ZnBaOTe (P6<sub>3</sub>mc, hexagonal) | MACE-MPA-0+D3(BJ) (machine-learned potential) | wavenumber of the lowest-lying optical phonon at the Brillouin zone centre (negative if imaginary): 43.26 cm⁻¹
Ga4PNSb2 (Amm2) | PBEsol | wavenumber of the lowest-lying optical phonon at the Brillouin zone centre (negative if imaginary): 40.67 cm⁻¹
FeTi<sub>2</sub> (Cmcm, orthorhombic) | PBEsol | wavenumber of the lowest-lying optical phonon at the Brillouin zone centre (negative if imaginary): 134.2 cm⁻¹
NiTa (Cmcm, orthorhombic) | HSE12s | wavenumber of the lowest-lying optical phonon at the Brillouin zone centre (negative if imaginary): 114.9 cm⁻¹
ThCr2Si2-type Ni<sub>2</sub>LaAs<sub>2</sub>, under biaxial strain of -0.75% in the (001) plane | PET-MAD-S 1.6 (machine-learned potential) | wavenumber of the lowest-lying optical phonon at the Brillouin zone centre (negative if imaginary): 37.14 cm⁻¹
KNbO2 (R3m) | PET-OMat-S (machine-learned potential) | wavenumber of the lowest-lying optical phonon at the Brillouin zone centre (negative if imaginary): 115.2 cm⁻¹ | Tr(κ<sub>L</sub>)/3 at room temperature: 21.29 W m-1 K-1 | basal-plane (⊥ c) lattice thermal conductivity at room temperature: 27.67 W m-1 K-1 | κ<sub>L</sub> along the c axis at room temperature: 8.533 W m-1 K-1 | directionally averaged lattice thermal conductivity at room temperature without isotope scattering: 21.61 W m-1 K-1
BaPbF6 (R-3) | r2SCAN | wavenumber of the lowest-lying optical phonon at the Brillouin zone centre (negative if imaginary): 91.27 cm⁻¹ | mean clamped-ion dielectric constant: 2.585 | long-wavelength refractive index n<sub>∞</sub> averaged over polarisation directions: 1.608 | birefringence (n<sub>e</sub> − n<sub>o</sub>): 0.057
CoCaF<sub>6</sub> (R-3m, rhombohedral) | r2SCAN | wavenumber of the lowest-lying optical phonon at the Brillouin zone centre (negative if imaginary): -56.00 cm⁻¹
MoV (P4/nmm, tetragonal) | HSE06 | wavenumber of the lowest-lying optical phonon at the Brillouin zone centre (negative if imaginary): 142.6 cm⁻¹
ScPdCuGe2 (I-4m2), -2.4% biaxial strain in the (001) plane | PBEsol | wavenumber of the lowest-lying optical phonon at the Brillouin zone centre (negative if imaginary): 103.5 cm⁻¹
CdPbF6 (R-3) | PET-MAD-S 1.6 (machine-learned potential) | wavenumber of the lowest-lying optical phonon at the Brillouin zone centre (negative if imaginary): 91.48 cm⁻¹
Pd<sub>3</sub>NiNb<sub>4</sub>Ta<sub>4</sub> (I4mm, tetragonal) | PET-OMAD-S (machine-learned potential) | wavenumber of the lowest-lying optical phonon at the Brillouin zone centre (negative if imaginary): 49.26 cm⁻¹
K2Li2PtO4 (C2/m), +0.5% uniaxial strain along [001] | MACE-MPA-0 (machine-learned potential) | wavenumber of the lowest-lying optical phonon at the Brillouin zone centre (negative if imaginary): 69.74 cm⁻¹
rock-salt tin(II) telluride (Fm-3m, cubic), ε_[110] = +3%, uniaxial | PET-MAD-S 1.6 (machine-learned potential) | wavenumber of the lowest-lying optical phonon at the Brillouin zone centre (negative if imaginary): -41.95 cm⁻¹
Na<sub>2</sub>HOCl (P2<sub>1</sub>/m, monoclinic) | PBEsol | wavenumber of the lowest-lying optical phonon at the Brillouin zone centre (negative if imaginary): 66.26 cm⁻¹ | mean clamped-ion dielectric constant: 2.516 | long-wavelength refractive index n<sub>∞</sub> averaged over polarisation directions: 1.586
calcium stannate (CaSnO<sub>3</sub>) (Cmcm, orthorhombic) | r2SCAN | wavenumber of the lowest-lying optical phonon at the Brillouin zone centre (negative if imaginary): 90.14 cm⁻¹ | mean clamped-ion dielectric constant: 3.917 | long-wavelength refractive index n<sub>∞</sub> averaged over polarisation directions: 1.979